At the optB88-vdW level, CdMg5Se6 (space group Cm, monoclinic) (remark: doubtful: it includes the strain energy of another functional's geometry) shows a mixing enthalpy with respect to F-43m CdSe and F-43m MgSe of 0.778 meV atom⁻¹.